Simulation summary

With harmonic transition-state theory on rev-vdW-DF2, we obtain for the reaction Ru(hfac)2(CO)2* → Ru(CF3C(O)CC(CF3)O)(hfac)(CO)2* + H* on Ru(0001) (hfac: hexafluoroacetylacetonate) (remark: this method missed its lab check on barriers) a log10 k_fwd (s⁻¹) at 200 °C of 2.4, a log10 k_fwd (s⁻¹) at 300 °C of 4.3, a log10 k_fwd (s⁻¹) at 400 °C of 5.7, a log10(k_rev/s⁻¹) at 300 °C, per site at unit coverages of -7.2 and a log10 γ at 300 °C, γ = reaction probability per gas-surface collision of 0.0.
Calculations on CH* + O* → OH* + C* on the Mo(110) surface with harmonic transition-state theory on rev-vdW-DF2 (remark: this method missed its lab check on barriers) yield a log10 of the forward rate coefficient in s⁻¹ per surface site at 200 °C, for unit coverages of the reactants of -7.7, a log10 of the forward rate coefficient in s⁻¹ per surface site at 300 °C, for unit coverages of the reactants of -4.0, a log10 of the forward rate coefficient in s⁻¹ per surface site at 400 °C, for unit coverages of the reactants of -1.5 and a log10(k_rev/s⁻¹) at 300 °C, per site at unit coverages of 5.9.